Calculated properties

Ag at the Σ3 (111)[11̄0] symmetric tilt grain boundary of bcc W, one solute atom per 0.70 nm² by DFT (r2SCAN) (remark: not checked against measurements) => solute energy at the fracture surface, left in place after cleavage, relative to substitutional solution in bulk W (negative = segregates) -2.68 eV
wurtzite GaN (space group P63mc), B on Ga's site, charge +1, C3v symmetry, local vibrational mode: the highest of 6, 2-fold degenerate by DFT (r2SCAN) => proportion of the vibrational mode's kinetic energy localised on the boron of the defect 0.67, kinetic energy distribution (KED) fraction for the more strongly contributing of 2 N atoms located 1.53 Å from the defect B 0.10, kinetic energy distribution (KED) fraction for the more weakly contributing of 2 N atoms located 1.53 Å from the defect B 0.10, normalized kinetic energy distribution (KED) weight in the mode for a neighboring N atom 1.54 Å away from the defect's B 0.08
LuPdGe (space group Imm2, no. 44), r2SCAN structure, axes a < c < b by hybrid DFT (HSE06) => G/A (ballistic) across (111) 0.348 ×10¹⁵ S/m²
gas-phase ion-pair formation e⁻ + BH(tBu)2 → B(tBu)2⁺ + H⁻ + e⁻ by B2GP-PLYP-D3(BJ)//ωB97X-D3(BJ) (remark: not checked against measurements) => thermochemical onset at 0 K 9.23 eV
α-Ga₂O₃ (R-3c) doped with Ti on 3.12% of the Ga sites (1.3×10²¹ cm⁻³), periodic array of neutral dopants, at the undoped r2SCAN lattice, site symmetry 1, no spin-orbit coupling by TASK on r²SCAN geometries (remark: not checked against measurements; another form is close in energy, and other methods may prefer it) => ⟨E⟩ − E_VBM of the lowest minority-spin Ti d conduction-band level 6.22 eV, bottom of the lowest Ti d level in the minority-spin channel of the conduction band, relative to the valence band maximum 6.11 eV, minority-spin lowest Ti d band top in the conduction band, referenced to the valence band maximum 6.33 eV, occupation of the lowest minority-spin Ti d level in the conduction band 0.0 %, localization on Ti of the lowest minority-spin Ti d level in the CB 80 %
the transition state of the gas-phase reaction HfCp2Cl2 + cyclo[CH2SiH2CH2SiH2] → Hf(CH2SiH2CH2SiH2(cyclo[CHCHCHCHCH]))CpCl2, singlet path; second reactant: a molecular model of a carbosilane ring of two Si; surface modeled: a low-k organosilicate by ωB97X-D3(BJ) (remark: another of the model's groups binds in the highest saddle, which may lie too low) => Mayer bond order of the extra hafnium–silicon bond connecting the two reactant fragments 0.31, C···Si separation in the additional bonding contact between the reactants 2.39 angstrom, Mayer bond order of the extra carbon–silicon bond connecting the two reactant fragments 0.30, sum of Hirshfeld charges on the atoms of the first reactant -0.01 e
fluorinated monoclinic ZrO₂(001) surface with 7.5 bridging F atoms per nm², C atom (in C3H9Si; bonded to 3 H and Si; C-Si 1.87 Å) of reacted SiMe3Cl (split into C3H9Si (on O) and Cl (on Zr)), coverage 0.93 per nm² by r²SCAN+rVV10 (remark: other products may be lower) => shortest C–H bond 1.09 angstrom, maximum C–H bond length 1.10 angstrom, vertical distance above the highest heavy atom of the adsorbate-free surface 1.5 angstrom
clean Al(111), band of the Al-Cl stretch of Cl bonded to Al (one mode per cell) at the reacting site after the step MoCl4* → MoCl3* + Cl* (earlier: MoCl5 dissociates at its bond to Cl), 1.1 nm² cell by rev-vdW-DF2 (remark: the product may have lower forms) => average interatomic distance in the bonds that stretch 2.128 angstrom
N vacancy near the interface of SiO₂ deposited on the polar faces of Al₀.₂₅Ga₀.₇₅N, 3.9 Å into the Al0.25Ga0.75N from interface 1, the metal face, (0001), of Al0.25Ga0.75N against SiO2, at a site bonded to 2 Al + 2 Ga by hybrid DFT (HSE06) (remark: one site in one model; shallow levels aren't counted; includes a wider rearrangement of the stack) => stable defect charge at EF − EV = 0, with EV that of Al₀.₂₅Ga₀.₇₅N 3 e, stable defect charge state at EF = EC of Al₀.₂₅Ga₀.₇₅N -1 e
the reaction Ru(hfac)2(CO)2* → Ru(hfac)2(CO)* + CO* on Ru(0001) precovered with 5.0 O per nm², 1.59 nm² cell, hfac: hexafluoroacetylacetonate by r²SCAN+rVV10//rev-vdW-DF2 (remark: the same calculation in rev-vdW-DF2 missed its lab check on clean surfaces' barriers; any barrier to entering the layer is left out) => ETS relative to the gas-phase reactant -3.05 eV
one Br atom on suspended monolayer hexagonal BN with a hexavacancy of one ring, where it lands by r²SCAN+rVV10 => vertical distance from the central plane of the sheet 0.01 angstrom, net Bader charge of bromine -0.34 e, Br magnetic moment integrated in the PAW sphere 0.30 Bohr magnetons, smallest separation between the guest bromine and any boron atom of the host sheet 1.99 angstrom, maximum atomic displacement in the sheet 0.30 angstrom, net magnetic moment 1 Bohr magnetons
atomic N adsorbed on InP(100)-(2×2), ending in P dimers with one H each, coverage 0.72 per nm² by r²SCAN+rVV10 (remark: at best metastable, as a reacted form is lower in r2SCAN+rVV10) => total Bader charge summed over the adsorbate atoms, net of nuclear charge -1.75 e, adsorbate-induced shift of the vacuum level 0.03 eV, absolute Hirshfeld spin moment of the adsorbate 0.21 Bohr magnetons
oxygen vacancy near the a-HfO₂/a-SiO₂ interface (model 2), 5.3 Å into the amorphous SiO2 from interface 1, total charge 0, reaction: Si-Si + H2 → Si-H + H-Si by hybrid DFT (HSE06) (remark: one path at one site in one model; not checked against measurements) => ΔEIS vs. neutral site + H₂(g) 0.11 eV, relative energy of the transition state (zero: separated neutral site and H₂ gas molecule) 1.95 eV, energy of the final state with respect to the neutral site plus free H₂ -1.02 eV
barium titanate (space group P4mm, no. 99), tetragonal perovskite structure, in tension along [111], other stresses relaxed by DFT (r2SCAN) (remark: in r2SCAN the structure is unstable, or nearly so, even before it's strained) => energy relative to the unstrained structure at 8.1% tensile strain 40.6 meV/atom
amorphous In-Ga-Zn oxide (In:Ga:Zn = 2:1:1), O atom (neighbours Ga at 1.88 Å (which has 5 O), In at 2.14 Å (6 O), In at 2.33 Å (6 O), In at 2.44 Å (4 O); 3.51 Å from the defect) at an O vacancy with one H 2.4 Å away (charge 0; as H on metal; the missing O was bonded to 1 In and 2 Ga; the metals nearest to the vacant site are In at 1.8 Å, In at 2.4 Å, Ga at 2.6 Å, Zn at 3.0 Å and Ga at 3.5 Å) by LAK on r²SCAN geometries (remark: a learned potential made the glass; this form is never the stable one in HSE06) => site-projected s spin magnetisation (PAW sphere) 0.004 electrons, p-projected spin density integrated over the atomic PAW sphere 0.034 electrons
amorphous indium-gallium oxide (1:5 In:Ga), O atom (bonded to 3 Ga at 1.83 to 1.91 Å) (the lower in coupling of 2 such), defect-free, quenched sample 7 by LAK on r²SCAN geometries (remark: such values missed their lab check; a learned potential made the glass) => ¹⁷O quadrupole coupling C_Q (eQV_zz/h) 4.18 MHz
[Fe(C₅H₇O₂)(OH)(H₂O)₂]⁰(aq), distorted trigonal bipyramidal, quintet, ligand bound by 2 carbonyl O; ligand, in any protonation state: acetylacetonate by ωB97M-V/SMD//B3LYP-D4 with no outer waters => lowest Wiberg bond order from Fe to the ligand's carbonyl O 0.19, highest Wiberg bond order from Fe to the ligand's carbonyl O 0.23, Wiberg bond order of the Fe–hydroxide bond 0.38, lowest Fe–OH2 Wiberg bond index 0.11, Fe–H₂O Wiberg bond order (highest value) 0.15
reaction AlH(CH3)2* → Al(CH3)2* + H* on Al-terminated γ-TiAl(110) precovered with 8.8 Cl per nm², 1.37 nm² cell by r²SCAN+rVV10//rev-vdW-DF2 (remark: the same calculation in rev-vdW-DF2 missed its lab check on clean surfaces' barriers; the surface itself rearranges; the layer rearranges into a lower form than its reference; it may split as it lands; the layer has a lower arrangement that the search missed; counts from the reactant's rearranged layer; the top may be too high, as its layer is in a higher form than the reactant's; the search may have missed a lower arrangement of the layer; may include a further rebuilding of the surface; the layer is metastable; the slab's lower magnetic state isn't used) => activation barrier relative to the adsorbed reactant 0.65 eV
amorphous indium gallium zinc oxide with an atomic ratio of In:Ga:Zn = 10:1:1, O atom (bonded to 3 In and 1 Zn; 2.90 Å from the defect) at an O vacancy (charge +2; the missing O was bonded to 2 In and 1 Ga; nearest metals Ga at 2.1 Å, In at 2.4 Å, In at 2.4 Å, Zn at 2.9 Å and In at 3.5 Å) by DFT (r2SCAN) (remark: not checked against measurements; a learned potential made the glass; without the cell's charged background, about 0.2 eV higher per unit of positive charge; with the core hole its sign may differ) => ΔEB(O 1s, initial state) with respect to the pristine-film O average -0.17 eV, initial-state ΔBE(O 1s) vs. the same atom without the defect 0.01 eV
reaction [Bi(C₃H₄N₂)(H₂O)₇]³⁺ + C₃H₄N₂ ⇌ [Bi(C₃H₄N₂)₂(H₂O)₆]³⁺ + H₂O in aqueous solution, ligand, in any protonation state: imidazole by ωB97M-V/SMD//B3LYP-D4 with 12 explicit outer waters (remark: this method missed its lab check; the method's mean absolute error on like measurements is 2.5 log units) => log10 of the complex formation constant at 25 °C 2.6, standard Gibbs free energy of reaction at 25 °C -14.8 kJ/mol
attack of F⁻(aq) that cleaves the Hf–O linkage in HfF₃–OSi(OH)₃ (a molecular model of hafnium silicate), 3 further explicit waters, etchant at 1 mol/L, a path on which the metal first binds the new group by ωB97M-V/SMD//B3LYP-D4 (remark: this method missed its lab check; includes the metal's uptake of water; the metal may hold too few waters; forms with a further bridge, which can be much lower, were left out) => G_rel of the 3rd TS (Hf-O bond-breaking step, T = 25 °C, zero at isolated reactants) -70.8 kJ/mol
product complex of the gas-phase ligand exchange AlH(CH3)2 + Al(N(CH3)2)3 → AlH(N(CH3)2)(CH3) + Al(N(CH3)2)2(CH3), singlet by PBE0-D3(BJ)//ωB97X-D3(BJ) (remark: not checked against measurements) => enthalpy relative to the separated reactants at 298 K -246.3 kJ/mol
rutile germanium dioxide (space group P4₂/mnm, no. 136), Ba-on-Ge substitution (BaGe) by DD-RSH-CAM => nearest-neighbor Ba-O distance (charge state +1) 2.19 angstrom, barium displacement from the lattice site in the +1 charge state 0.41 angstrom, nearest-neighbor Ba-O distance (charge state 0) 2.17 angstrom, barium displacement from the lattice site in the 0 charge state 0.50 angstrom, nearest-neighbor Ba-O distance (charge state -1) 2.16 angstrom, barium displacement from the lattice site in the -1 charge state 0.49 angstrom
gaseous Hf(iPr)Cl3, name: trichloro(isopropyl)hafnium by G0W0@ωB97X-D3(BJ)//ωB97X-D3(BJ) (remark: not checked against measurements) => binding energy of occupied level 13 counted down from the HOMO, degenerate levels counted once 19.2 eV, binding energy of occupied level 14 counted down from the HOMO, degenerate levels counted once 22.6 eV, binding energy of occupied level 15 counted down from the HOMO, degenerate levels counted once 24.7 eV, binding energy of occupied level 16 counted down from the HOMO, degenerate levels counted once 24.8 eV